Simulation summary

Cd1 Fe1 Te2 (space group P-4m2), +1% biaxial strain in the (001) plane by DFT (PBEsol) → total magnetic moment per atom 0.00 μ_B/atom
Al1 O3 Sc1 (space group R3), -1.5% biaxial strain in the (0001) plane by TPSS → computed E$_g$^dir 4.744 eV
C1 N1 V1 W1 (space group Pmm2) by MS2 (remark: doubtful: it includes the strain energy of another functional's geometry) → E$_{form}$ -0.59 eV per atom
Al3 In1 O6 (space group R3) by DFT (PBE) → volume 9.7 Å³/atom
Bi4 Sb2 Te9, 2D sheet by hybrid DFT (HSE06) → ionization potential 5.42 eV
Al4 Co1 Cu1 Ni2 (space group Pmmm), +0.75% uniaxial strain along [001] by DFT (PBEsol) → D(E) averaged from about 0.2 eV below to about 0.2 eV above E$_F$ 0.465 states/eV per atom
Al3As2Sb (space group C2221) by SevenNet-l3i5 (machine-learned potential) → Voigt–Reuss–Hill shear modulus 26.04 GPa, polycrystalline Young's modulus (Hill) 68.30 GPa, ω$_{max}$(Γ) of the simulation cell 342.4 cm⁻¹, configurational energy (I-4m2 ordering taken as zero) 2.993 meV atom⁻¹, ν$_H$ 0.311, calculated Vickers hardness (empirical relation) 3.933 GPa
Hf1 Nb1 O8 Ti1 Zr1 (space group I-4), +1.2% biaxial strain in the (001) plane by SevenNet-l3i5 (machine-learned potential) → volume 11.5 Å³/atom
Mo2Se3Te (space group P3m1), -1.5% uniaxial strain along [0001] by PBE+D3(BJ) (remark: doubtful) → ε(0) 16.9
Mo8 Se3 Te1 (space group P3m1) by r²SCAN+D3(BJ) → D(E) averaged from about 0.4 eV below to about 0.4 eV above E$_F$ 0.697 states/eV per atom
Re1 Se4 W1 (space group P-6m2), at 6 GPa by rev-vdW-DF2 → D(E) averaged from about 0.2 eV below to about 0.2 eV above E$_F$ 0.499 states/eV per atom
Cd1 In1 (space group Pmmn) by DFT (PBE) → computed band gap E$_g$ 0.00 eV
Cd2 Se1 Te1 (space group P3m1), +0.8% biaxial strain in the (0001) plane by PBE+D3 → volume 32.4 Å³/atom
Sc3Si2N3O4 (space group I-4m2) by SevenNet-0 (machine-learned potential) → lowest ω$_{opt}$(Γ) (< 0 if imaginary) -175.0 cm⁻¹
WMoTe4 (space group P-6m2) by DFT (PBE) → computed E$_g$^dir 0.924 eV
Sb1 Te4 (space group P4/mcc) by DFT (PBEsol) (remark: doubtful) → D(E) averaged from about 0.2 eV below to about 0.2 eV above E$_F$ 0.349 states/eV per atom
NaCl-type LaSe by DFT (r2SCAN) (remark: without LO-TO splitting) → highest Γ-point phonon frequency 180 cm⁻¹
diamond-cubic Ge (space group Fd-3m), at 1.5 GPa by GFN1-xTB (tight binding) → aggregate compressional wave velocity V$_P$ 4.972 km s⁻¹, polycrystalline transverse sound velocity 2.644 km s⁻¹, θ$_D$ from elastic constants 305.4 K; vs experimental value: Ge (Fd-3m) at ambient pressure: longitudinal speed of sound = 5400 m/s; Ge (cubic, Fd-3m) at ambient pressure: transverse speed of sound = 3.2 km/s; Ge (diamond structure, Fd-3m) at ambient pressure: Debye temperature = 370 K (approximate value)
Hf3 O8 Zr1 (space group Pmm2) by SevenNet-0 (machine-learned potential) → configurational energy (I-42m ordering taken as zero) 0.718 meV atom⁻¹
As2 Ga3 Sb1 (space group I-4m2) by DFT-LDA → volume 24.0 Å³/atom
Nb1 O6 Ta1 Tl2 (space group P4/mmm) by DFT (PBEsol) → K$_0$ 198 GPa
Mo4SSe7 (space group Cm), +1.6% uniaxial strain along [010] by PBE+D3(BJ) (remark: doubtful) → electron effective mass m* 0.55 m0
N2 V1 W1 (space group Pmm2) by vdW-DF-cx → computed band gap E$_g$ 0.00 eV
O6 Pb1 Sn2 Zr1 (space group Fm-3m) by DFT (PBEsol) → electron effective mass m* 0.25 m0